Simulation summary

| formula | space group | system | theory | near-Fermi-level density of states (DOS, window half-width ≈ 0.4 eV) [states/eV per atom] |
|---|---|---|---|---|
| hexagonal ZnPbTi4N2 | P-6m2 | substitutional Co impurity at the Ti site (site 2 of 2), 1-in-16 replacement | HISS | 0.373 |